Simulation summary

crystal	case	method	remark	stable charge with the Fermi level at the VBM of amorphous Si3N4 [e]	stable charge with the Fermi level at the CBM of amorphous Si3N4 [e]
an O vacancy with added Cl near the interface of SiO2 on Si3N4	0.2 Å into the amorphous Si3N4 from interface 1	HSE06	one site in one model; shallow levels aren't counted; the defect moves or rebonds away from this site	1	-1